a layer of atomic F on the Ir(111) surface, 5.2 F atoms/nm² by r2SCAN+rVV10 on rescaled rev-vdW-DF2 geometries (remark: the same calculation in rev-vdW-DF2 missed its lab check on pure metals; metastable, as a structure with another adatom moved lies lower) => mean adsorption energy per F atom (F taken from gaseous HF minus ½ H2, negative if exothermic) 0.20 eV
a layer of atomic F on the Si-terminated tetragonal MoSi2(112) surface, 4.8 F atoms/nm² by BEEF-vdW on rescaled rev-vdW-DF2 geometries (remark: the same calculation in rev-vdW-DF2 missed its lab check on pure metals) => mean adsorption energy per F atom (F taken from gaseous HF minus ½ H2, negative if exothermic) -1.59 eV
layer of atomic F on the Ni/Si-terminated NiSi(111) surface, axes b < a < c, 10.4 F atoms/nm² by BEEF-vdW on rescaled rev-vdW-DF2 geometries (remark: the same calculation in rev-vdW-DF2 missed its lab check on pure metals; metastable, as a structure with a displaced host atom lies lower) => mean adsorption energy per F atom (F taken from gaseous HF minus ½ H2, negative if exothermic) -1.18 eV
layer of atomic F on the Cu(111) surface, 9.9 fluorine atoms per square nanometer by rev-vdW-DF2 (remark: this method missed its lab check on pure metals) => mean adsorption energy per F atom (F taken from gaseous HF minus ½ H2, negative if exothermic) -0.10 eV
layer of atomic F on the Al-terminated θ-CuAl2(001) surface, 5.5 fluorine atoms per square nanometer by RPBE on rescaled rev-vdW-DF2 geometries (remark: the same calculation in rev-vdW-DF2 missed its lab check on pure metals) => mean adsorption energy per F atom (F taken from gaseous HF minus ½ H2, negative if exothermic) -1.53 eV
layer of atomic F on the Si-terminated IrSi(011) surface, axes b < a < c, 10.2 F atoms/nm² by rev-vdW-DF2 (remark: this method missed its lab check on pure metals; metastable, as a structure with another adatom moved lies lower) => mean adsorption energy per F atom (F taken from gaseous HF minus ½ H2, negative if exothermic) -0.91 eV